DFT results

formula & symmetry & case & method & remark & result & expt. \\
\hline
Sc$_{3}$In$_{2}$N$_{5}$ & #71 & (010) surface, 9.1 Å thick film & GGA-PBE & - & EA 3.11 eV & - \\
GaAlPSb & R3m & - & GGA-PBE & - & effective mass of electrons 0.30 m0 & - \\
RhTaO$_{4}$ & #109 & (110) surface, 7.1 Å thick film & BLYP & - & valence band maximum below the vacuum level 6.41 eV & - \\
K$_{3}$LiNb$_{4}$O$_{12}$ & #160 & - & GGA-PBEsol & - & density ρ 4.495 g cm⁻³; mean nearest-neighbor separation 2.029 Å; lattice parameter a 5.622 Å; unit-cell parameter c 27.85 Å; average distance d$_{avg}$ from Li to the 6 nearest atoms 2.486 Å; average distance d$_{avg}$ from K to the 6 nearest atoms 2.775 Å & - \\
MnP-type PdGe & Pnma & neutral N interstitial, 32-atom cell, Ge-rich & r²SCAN & doubtful: it includes the strain energy of another functional's geometry & E$_{form}$ 2.74 eV & - \\
Rb3Ge3BrCl2I6 & Cm & - & GGA-PBEsol & - & density ρ 4.233 g cm⁻³; mean nearest-neighbor separation 2.866 Å; lattice parameter a 13.39 Å; b lattice parameter 8.279 Å; unit-cell parameter c 9.842 Å; conventional-cell β 94.26 degrees & - \\
2H-SiC & P63mc & neutral Si vacancy, 48-atom cell & LDA & - & net spin magnetisation per cell 2 μ_B; largest on-site spin moment 0.145 μ_B & - \\
HfWO$_{4}$ & #65 & (010) surface, 10.5 Å thick film & r²SCAN & - & work function Φ 3.40 eV & - \\
NiSbSe & #198 & neutral point defect Ni$_\text{Se}$, 24 atoms per supercell & GGA-PBEsol & - & mean radial displacement of the defect's first coordination shell (positive outward) -0.066 Å; maximum host-atom displacement Δr$_{max}$ 0.430 Å & - \\
MoAlB MAB phase & - & point defect N$_\text{B}$, 1-in-10 replacement & r²SCAN & - & lattice parameter a 3.167 Å; b lattice parameter 14.32 Å; unit-cell parameter c 3.099 Å; mean distance between the dopant and its 2 nearest neighbours 1.957 Å; relative change in volume per atom 1.388 % & - \\
NaS$_{2}$ & #122 & (110) surface, 6.9 Å thick film & PBE+D3 & doubtful: it includes the strain energy of another functional's geometry & surface energy per unit area 0.43 J/m^2 & - \\
bcc Ta & - & (110) surface, 18.8 Å thick film & GGA-PBE & - & DOS near E$_{F}$ (about ±0.2 eV) 1.359 states/eV per atom & - \\
HfZrSiGeO$_{8}$ & #119 & - & GGA-PBEsol & - & volume 11.2 A^3/atom & - \\
CdHgSSe & P3m1 & neutral Hg vacancy, 36-atom cell & GGA-PBE & - & computed gap between the highest occupied and lowest unoccupied levels 0.000 eV; computed largest energy gap near the Fermi level 0.359 eV & - \\
Pd6Te5Se & R32 & - & PET-OMat-S (machine-learned potential) & - & modulus of rigidity (Hill average) 16.81 GPa; polycrystalline Young's modulus (Hill) 47.56 GPa; highest Γ-point phonon frequency of the simulation cell 168.3 1/cm; E$_{mix}$ (ref. PdSe and PdTe, both P63/mmc) 3.744 meV per atom & - \\
SiO2 & P21 & Sb substituting for Si (site 2 of 2), 1 in 12 & GGA-PBEsol & doubtful & substitution energy E$_{sub}$ 6.24 eV & - \\
Ga$_{2}$NP & #156 & neutral point defect V$_\text{P}$ (site 1 of 2), 32 atoms per supercell & LDA & doubtful & net spin magnetisation per cell 0.000 μ_B; largest on-site spin moment 0.000 μ_B & - \\
VCrAs2 & Pmc21 & (110) surface, 14.4 Å film & PET-OMat-S (machine-learned potential) & - & surface energy per unit area 1.18 J/m^2 & - \\
In$_{5}$P$_{2}$As$_{3}$ & #160 & (11$\bar{2}$0) surface, 4.2 Å thick film & GGA-PBEsol & - & surface energy per unit area 0.49 J/m^2 & - \\
AlSb & F-43m & (110) surface, 8.7 Å film & RPBE & - & valence band maximum below the vacuum level 4.92 eV & ionisation energy = 5.15 eV (single crystal, (110) face, photoelectric threshold) \\
Ti$_{4}$Cu$_{2}$O & #216 & - & GGA-PBEsol & - & E$_{f}$ -0.82 eV per atom & - \\
Ga$_{5}$AlAs$_{6}$ & #156 & neutral point defect V$_\text{Ga}$ (site 2 of 5), relative to the pure elements, supercell of 36 atoms & GGA-PBE & doubtful & E$_{form}$ 3.21 eV & - \\
Ba2SrTi3O9 & P4mm & - & GGA-PBEsol & - & lattice parameter a 3.945 Å; unit-cell parameter c 12.02 Å & - \\
TiTa$_{2}$Nb$_{3}$N$_{6}$ & #156 & - & r²SCAN & - & lattice parameter a 2.941 Å; unit-cell parameter c 17.09 Å & - \\
Mo$_{2}$WSe$_{3}$Te$_{3}$ & - & free-standing 2D crystal & r²SCAN & doubtful & valence band maximum below the vacuum level 5.65 eV & - \\
TaMo$_{3}$S$_{8}$ & #187 & point defect P$_\text{S}$ (site 1 of 4), 1-in-24 replacement & r²SCAN+D3(BJ) & - & DOS near E$_{F}$ (about ±0.4 eV) 0.179 states/eV per atom & - \\
Ga$_{3}$PAsSb & #156 & point defect Sn$_\text{Ga}$ (next to 1 As and 3 P), 1-in-12 replacement & HSE06 & doubtful & net spin magnetisation per cell 0.000 μ_B; largest on-site spin moment 0.000 μ_B & - \\
NbNiSi & F-43m & - & LDA & - & DOS near E$_{F}$ (about ±0.2 eV) 0.898 states/eV per atom; mean carrier speed at the Fermi energy 3.231 10⁵ m/s & - \\
CdMnCl$_{4}$ & #12 & free-standing 2D crystal, N = 2 layers & rev-vdW-DF2 & - & cleavage energy E$_{cl}$ 0.21 J/m^2 & - \\
MnP-type NiGe & - & (100) surface, 5.3 Å thick film & GGA-PBEsol & - & work function Φ 4.52 eV & - \\
CsRb2Ga9 & I-4m2 & - & GGA-PBEsol & doubtful: it includes the strain energy of another functional's geometry & E$_{f}$ -0.21 eV per atom & - \\
Nb$_{3}$AlC$_{2}$ & #194 & neutral point defect V$_\text{Al}$, 48 atoms per supercell & r²SCAN & - & DOS near E$_{F}$ (about ±0.4 eV) 0.338 states/eV per atom & - \\